First-principles data

formula & space group & system & theory & result \\
\hline
NiCu2Zn5 & I4/mmm & (101) surface, ending in half a plane of Zn over Zn and Cu & DFT (r2SCAN) & outer atoms move out from slab middle (Zn) -0.23 Å \\
tetragonal MnPt8 & I4/mmm & (301)-oriented surface, terminated by MnPt8 over MnPt8 & DFT (r2SCAN) & outer atoms move out from slab middle (Pt) -0.01 Å; outer atoms move out from slab middle (Mn) 0.06 Å \\